a-Si3N4 slab terminated by NH2 (4.3 nm⁻²) and NH (4.3 nm⁻²), bis(cyclopentadienyl)dihydridomolybdenum adsorbed on a full inhibitor layer of acetylacetone (enol) (bound by Hacac + NH2* → C5H7O2* + NH3; 3.4 per nm²), less one molecule per cell,, surface cell area 1.16 nm² / transition-state theory on HSE06-D3(BJ)//r2SCAN+rVV10 (remark: not checked against measurements; one patch of a glass that a learned potential made; the slab has a lower form; with estimated vibrations) / Arrhenius activation energy of molecular desorption (250 °C): 0.66 eV / log10 of the rate constant of molecular desorption in s⁻¹ (150 °C): 9.2 / log10 of the rate constant of molecular desorption in s⁻¹ (250 °C): 10.7 / log10 of the rate constant of molecular desorption in s⁻¹ (350 °C): 11.7
amorphous SiO2 film surface with an areal OH density of 4.1/nm², MoCl5 adsorbed on a full inhibitor layer of benzotriazole (bound by benzotriazole + OH* → C6H4N3* + H2O; 2.1 per nm²), less one molecule per cell,, surface cell area 1.45 nm² / transition-state theory on r2SCAN+rVV10 (remark: not checked against measurements; one patch of a glass that a learned potential made; the reference layer relaxed to a lower form; the slab has a lower form; with estimated vibrations) / Arrhenius activation energy of molecular desorption (400 °C): 1.00 eV / log10 of the prefactor of molecular desorption in s⁻¹ (400 °C): 17.9 / log10 of the rate constant of molecular desorption in s⁻¹ (250 °C): 8.3 / log10 of the rate constant of molecular desorption in s⁻¹ (400 °C): 10.5 / log10 of the rate constant of molecular desorption in s⁻¹ (550 °C): 11.8